EAM (force field) predicts that Ti5Al in P-62m, No. 189 (remark: doubtful: the cell and its end members may not have kept one structure) has a mixing energy relative to Ti and Al in the P63/mmc structure of -189.4 meV atom⁻¹.

PBE predicts that titanium monoaluminide in Amm2, No. 38 (remark: doubtful: the cell and its end members may not have kept one structure) has a mixing energy relative to Ti and Al in the P63/mmc structure of -282.9 meV atom⁻¹.